Computed values

We ran RPBE//rev-vdW-DF2 on the reaction Mo(N(CH3)2)4(g) + 0.3429 CH3CH2I(g) + 4/5 H2(g) → Mo(s) + 24/7 HN(CH3)2(g) + 0.3429 CH2CHI(g) + 2/7 C2H6(g) + 4/7 HCN(g) (remark: this method missed its lab check, putting depositions too far uphill) and found that its reaction energy (electronic) is -0.81 eV, its Gibbs free energy of reaction at 200 °C and 1 bar partial pressure of each gas is -2.68 eV, its Gibbs free energy of reaction at 300 °C and 1 bar partial pressure of each gas is -3.08 eV and its Gibbs free energy of reaction at 400 °C and 1 bar partial pressure of each gas is -3.47 eV.
We ran r2SCAN+rVV10 on an F atom (bonded to 2 Zr of the surface) of reacted F2 (split into 2 × F (on Zr)) on ZrO<sub>2</sub>(-111) (monoclinic, clean surface) (at a coverage of 0.75/nm²) (remark: other products may be lower) and found that its minimum F–Zr bond distance to the substrate is 2.14 angstrom, its longest F–Zr bond length to the surface is 2.36 angstrom and its vertical offset Δz from the highest non-H atom of the pre-adsorption surface is 0.3 angstrom.